Compound & Symmetry & System & Method & Remark & Result \\
\hline
alpha-GeSe & Pnma, No. 62 & sodium substitutional on germanium (NaGe) & DD-RSH-CAM & - & distance from the Na atom to its nearest neighbour, Se (charge -1) 2.87 Å; displacement of the Na atom from the lattice site (charge -1) 0.40 Å \\
zinc-blende ZnSe & F-43m & Na on Zn's site & DD-RSH-CAM & this charge state isn't settled & distance from the Na atom to its nearest neighbour, Se (charge 0) 2.61 Å; displacement of the Na atom from the lattice site (charge 0) 0.17 Å; distance from the Na atom to its nearest neighbour, Se (charge -1) 2.59 Å; displacement of the Na atom from the lattice site (charge -1) 0.02 Å \\